Simulation summary

When RuHfSi (010) (Pnma) (slab thickness = 8.1 Å) is calculated with HSEsol, the vacuum work function is 4.61 eV. When Ti<sub>3</sub>Zr<sub>2</sub>C<sub>5</sub> (010) (Immm) (slab thickness = 8.9 Å) is calculated with r2SCAN, the vacuum work function is 4.11 eV. When BiCuCa (10-10) (P-62m) (slab thickness = 12.4 Å) is calculated with r2SCAN+D3(BJ)-ATM, the vacuum work function is 2.47 eV. We ran PBEsol on the (110) surface of Zr5Ti4Ir4 (I4/m) (14.9 Å film) and found that its vacuum work function is 3.54 eV.